Simulation summary

According to PET-OMat-S (machine-learned potential), HfVGe₂ (space group Imm2) has a formation energy per atom of -0.14 eV per atom.

At the DFT-PBEsol level, NiAg2 (space group I4/mmm) shows a formation energy per atom of 0.19 eV per atom.

According to DFT-PBEsol, TiZrV₂N₄ (space group P3m1) has a formation energy per atom of -1.40 eV per atom.

At the r2SCAN+rVV10 level, ScBiSb₂Te₆ (space group R3m) shows a formation energy per atom of -0.48 eV per atom.

According to DFT (LDA), W2CuAl (space group Pmmm) has a formation energy per atom of 0.16 eV per atom.

At the MACE-MPA-0 (machine-learned potential) level, Lu₂In₂GaN₅ (space group R3̄m) shows a formation energy per atom of -0.67 eV per atom.

According to DFT-r2SCAN, Ti₂SnN (space group R3m) has a formation energy per atom of -1.15 eV per atom.

At the MS1 level, NiPtGe (space group F4̄3m) shows a formation energy per atom of -0.35 eV per atom.

According to DFT (LDA), Y2CuPt (space group Fm-3m) has a formation energy per atom of -0.74 eV per atom.

According to PBEsol+D3(BJ), Si3H12GaN (space group R3m) (remark: doubtful: it includes the strain energy of another functional's geometry) has a formation energy per atom of -0.08 eV per atom.

According to DFT-PBEsol, Ti₂CSi (space group Pmn2₁) has a formation energy per atom of -0.61 eV per atom.

At the r2SCAN+rVV10 level, HfFeIrZn (space group F4̄3m) (remark: doubtful: the run may have ended in a false, metastable or unconverged electronic or spin state) shows a formation energy per atom of -0.33 eV per atom.

At the MACE-MPA-0 (machine-learned potential) level, CaIn₂O₄ (space group P2₁/m) shows a formation energy per atom of -2.07 eV per atom.

According to AM05, LaAs₂ (space group P2₁/m) has a formation energy per atom of -1.01 eV per atom.

At the DFT-HSE06 level, Al₅N₂As₂Sb (space group R3m) (remark: doubtful: it includes the strain energy of another functional's geometry) shows a formation energy per atom of -0.36 eV per atom.

At the r2SCAN+rVV10 level, GeGaAsSe (space group P3m1) (remark: doubtful: it includes the strain energy of another functional's geometry) shows a formation energy per atom of -0.35 eV per atom.